Calculated properties

Within DFT (r2SCAN), orthorhombic barium cuprate in #63 (start: r²SCAN) is found to have a band gap of the r2SCAN starting point for G0W0 of 1.04 eV.